At the vdW-DF3-opt2 level, LaIr2Al2 in I4/mmm shows an enthalpy of formation of -0.8 eV atom⁻¹.

According to rev-vdW-DF2, Al3Ga2AgMg3 in P-62m has an enthalpy of formation of -0.1 eV atom⁻¹.

At the PET-MAD-S 1.6 (machine-learned potential) level, BiFr4AsSb4 in Fmm2 shows an enthalpy of formation of -0.4 eV atom⁻¹.

According to MS2, TiZn3 in P63/mmc (remark: doubtful: it includes the strain energy of another functional's geometry) has an enthalpy of formation of -0.2 eV atom⁻¹.

According to PET-OMat-S (machine-learned potential), ordered In0.4Ga0.4Al0.2P in I-4m2 has an enthalpy of formation of -0.4 eV atom⁻¹.

At the r2SCAN meta-GGA level, Zn2Mg3PbSe6 in Cm shows an enthalpy of formation of -1.1 eV atom⁻¹.

At the r2SCAN meta-GGA level, AlZnCa in Imma shows an enthalpy of formation of -0.3 eV atom⁻¹.

At the DFT (PBEsol) level, SrSi4O9 in P-6c2 shows an enthalpy of formation of -2.9 eV atom⁻¹.

According to SevenNet-0 (machine-learned potential), Pd2In3Mg2Sr in Cm has an enthalpy of formation of -0.5 eV atom⁻¹.

According to DFT (PBEsol), TiW3C4 in Cmmm has an enthalpy of formation of -0.2 eV atom⁻¹.

According to MACE-MPA-0 (machine-learned potential), Zn2BaGe2 in Fmmm has an enthalpy of formation of -0.4 eV atom⁻¹.

At the r2SCAN+rVV10 level, ordered ZrNiGe0.5Si0.5 in P4mm shows an enthalpy of formation of -0.9 eV atom⁻¹.

At the HSE06 hybrid DFT level, ordered EuAg3Al0.5Ga1.5 in P-6m2 shows an enthalpy of formation of -0.2 eV atom⁻¹.

At the DFT (PBEsol) level, SnPdF6 in R-3 shows an enthalpy of formation of -1.9 eV atom⁻¹.

According to r2SCAN+SOC, InNbSc in I4mm has an enthalpy of formation of -0.1 eV atom⁻¹.

According to TM, AlZr2Si2 in C2/c (remark: doubtful: it includes the strain energy of another functional's geometry) has an enthalpy of formation of -0.9 eV atom⁻¹.

According to DFT (PBEsol), Zr2V2SnGe in Imma has an enthalpy of formation of -0.5 eV atom⁻¹.

According to DFT (PBEsol), ScCsSeTe in R3m has an enthalpy of formation of -1.4 eV atom⁻¹.

At the HSE06 hybrid DFT level, GaInYLa in P4mm (remark: doubtful: it includes the strain energy of another functional's geometry) shows an enthalpy of formation of -0.6 eV atom⁻¹.

According to DFT (PBEsol), Mg2Ba2As2O in I4/mmm has an enthalpy of formation of -1.5 eV atom⁻¹.

According to DFT (PBEsol), SnNaH in P21/m has an enthalpy of formation of -0.1 eV atom⁻¹.

At the SevenNet-l3i5 (machine-learned potential) level, In3Sn2GeSb3 in R3 shows an enthalpy of formation of 0.0 eV atom⁻¹.

According to DFT-LDA, Rb2NaAgTiSe4 in C222 has an enthalpy of formation of -1.0 eV atom⁻¹.

At the HSE06 hybrid DFT level, ordered Sc2Hf0.5Zr0.5Co3 in I4/mmm shows an enthalpy of formation of -0.5 eV atom⁻¹.